crystal; space group; case; method; remark; mean electron mass [electron masses]
Cd2PbSe3; I-4m2; -; DFT (PBE); -; 0.27
Ba3WO6; R-3, rhombohedral; ε_biax = +0.8% in the (0001) plane; DFT (PBEsol); -; 1.01
Rb2BiCuCl6; Fm-3m; -; DFT (PBEsol); -; 0.38
Zn2ZrTiO6; C2/m, monoclinic; ε_biax = +2% in the (001) plane, all other strains zero; DFT (PBEsol); -; 1.17
Pb2TiSnO6; I4mm, tetragonal; -; mBJ; -; 0.46
AlB5N6; P-62m, hexagonal; +3% [1-100] uniaxial strain, lateral dimensions fixed; DFT-LDA; -; 0.93
In2ClBr; -; two-dimensional structure, in-plane ε_xx = ε_yy = +2%; GLLB-SC; -; 0.37
Al5PAs2Sb2; Cm, monoclinic; +2.4% [001] uniaxial strain, lateral dimensions fixed; PBE+D3(BJ); doubtful; 0.37
Cs2RbAsBr6; Fm-3m, cubic; ε_biax = +0.5% in the (001) plane; DFT (PBEsol); -; 0.46
SrCaGaTaO6; I-4, tetragonal; ε_biax = +2.4% in the (001) plane; r2SCAN meta-GGA; -; 1.81
ZnCl2; -; sheet; DFT (PBE); -; 0.44
SnSi3O8; C2/m, monoclinic; -; r2SCAN meta-GGA; -; 0.39
Ga8PAs7; Cm, monoclinic; under +3.6% shear between [001] and [010]; DFT (PBE); doubtful: the gap is so narrow that the bands may be inverted; 0.02
In3Ga2AlN6; Cm; +1% uniaxial strain along [001], other dimensions held; DFT-LDA; -; 0.08
TaVO5; P21/m, monoclinic; -; DFT (PBE); -; 2.49
Sc2BiAlO6; R3, rhombohedral; -; MS2; -; 0.84
InS; -; two-dimensional structure, in-plane ε_xx = ε_yy = +1%; DFT (PBE); doubtful; 0.42
Al8Te4Se3S; P3m1, trigonal; -; r2SCAN+D3(BJ); -; 0.58
CuAlCl4; P2/m; -; r2SCAN meta-GGA; -; 0.49
Pb5Se2Te3; C2/m, monoclinic; ε_biax = +1% in the (001) plane, all other strains zero; r2SCAN meta-GGA; doubtful; 0.16
YSc2InN4; P2/m, monoclinic; -; r2SCAN+D3(BJ); -; 0.33
HfTiBr8; P2; -; r2SCAN meta-GGA; doubtful; 3.68
In3GaP4; R3m, rhombohedral; ε_biax = -1.6% in the (0001) plane; LAK; -; 0.15
Ba2SrTi3O9; Pm, monoclinic; ε_biax = -1.2% in the (001) plane; r2SCAN+rVV10; -; 0.65